First-principles data

HSE run on hexagonal Zr5InPb3 [P63/mcm, no. 193] finished: density of states within about 0.4 eV of the Fermi energy = 0.515 states/eV per atom
HSE run on rhombohedral KZn2BO3Br2 [R32, no. 155], arsenic-on-oxygen substitution, 1 out of 12 finished: substitutional energy = 6.0 eV